Simulation summary

r²SCAN run on FeCoGe4 [Cmmm] finished: net magnetization = 0.17 μ_B/atom
r2SCAN+U run on UPrO4 [#166] finished: net magnetisation without the 4f contribution = 0.00 μB per formula unit
r2SCAN with spin–orbit coupling run on SnMgK2Se4 [#121] finished: valence-band spin splitting = 0.00 meV, conduction band spin-splitting energy = 0.00 meV
r²SCAN run on In2Hf6S [#225] finished: computed direct band gap with SOC = 0.19 eV
r2SCAN with spin–orbit coupling run on BiYO3 [#62] finished: valence-band spin splitting = 0.00 meV, coefficient α of the SOC-induced valence-band spin splitting = 0.00 eV Å, conduction band spin-splitting energy = 0.00 meV, conduction band spin splitting parameter α_c = 0.00 eV Å
r²SCAN run on GaMg6Ge2 [#71] finished: spectral extent of optical hyperbolicity = 0.00 eV, mean interband ε″ (800–2500 nm) = 8.8
r2SCAN+U run on NpCaRbCl6 [#163] finished: occupied Cl 3p band centre relative to the VBM = -3.02 eV
r²SCAN run on Sc4GeAsSe2 [#10] finished: imaginary part of the dielectric constant due to interband transitions at 0.5 eV = 1.7, imaginary part of the dielectric constant due to interband transitions at 0.75 eV = 1.6, imaginary part of the dielectric constant due to interband transitions at 1 eV = 3.8, imaginary part of the dielectric constant due to interband transitions at 1.25 eV = 7.5, imaginary part of the dielectric constant due to interband transitions at 1.5 eV = 9.2, imaginary part of the dielectric constant due to interband transitions at 2 eV = 12
r2SCAN+rVV10 shifted to the HSE06 gap run on La3Te4Br [#62] finished: long-wavelength refractive index = 3.02, clamped-ion dielectric permittivity ε(∞) = 9.10, optical constant n at 589 nm = 3.35, zero-frequency electronic birefringence Δn(0) = 0.052, Δn at 589 nm = 0.068, lowest photon energy with direct absorption coefficient α_dir ≥ 1 μm⁻¹ = 1.27 eV
r²SCAN run on Sc5Ga2Te2 [Cmce] finished: N(E_F) including spin-orbit coupling = 0.43 per eV per atom
r2SCAN+U run on AuNiO2 [#166] finished: reflectivity (450 nm) = 22 %, reflectivity (550 nm) = 16 %, reflectivity (633 nm) = 11 %, reflectivity (650 nm) = 13 %
r²SCAN run on IrBaSi3 [#107] finished: elastic stiffness C11 = 169 GPa, elastic stiffness C12 = 68.4 GPa, elastic stiffness C13 = 71.3 GPa, elastic stiffness C33 = 190 GPa, elastic stiffness C44 = 59.9 GPa, elastic stiffness C66 = 62.9 GPa
r2SCAN+rVV10 run on HgCaBaP2 [#36] finished: average electron effective mass = 0.25 m0
r²SCAN run on SrNbVO6 [P3] finished: n(Nb 4d) per atom summed over filled states = 2.5, occupied Nb 4d band centre relative to the VBM = -3.02 eV, n(V 3d) per atom summed over filled states = 2.9, occupied V 3d band centre relative to the VBM = -3.14 eV, n(O 2p) per atom summed over filled states = 4.9, occupied O 2p band centre relative to the VBM = -1.80 eV
r²SCAN run on Pd2InSn [Imma] finished: orbital-resolved DOS at E_F for Pd 4d (eV⁻¹ per Pd atom) = 0.13, orbital-resolved DOS at E_F for In 5s (eV⁻¹ per In atom) = 0.10, orbital-resolved DOS at E_F for In 5p (eV⁻¹ per In atom) = 0.25, orbital-resolved DOS at E_F for Sn 5s (eV⁻¹ per Sn atom) = 0.054, orbital-resolved DOS at E_F for Sn 5p (eV⁻¹ per Sn atom) = 0.34
r²SCAN run on CeRb2Te3O12 [#166] finished: E above hull = 0.0 meV per atom, cohesive energy of the solid = 4.29 eV/atom, volumetric mass density = 5.04 g/cm³, ΔH_f (incl. SOC) = -1.706 eV/atom